Calculated properties

r2SCAN run on La2SeF4 (P4_2/mnm, #136) finished: mean Bader charge (La) = 2.23 e, mean Bader charge (Se) = -1.22 e, mean Bader charge (F) = -0.81 e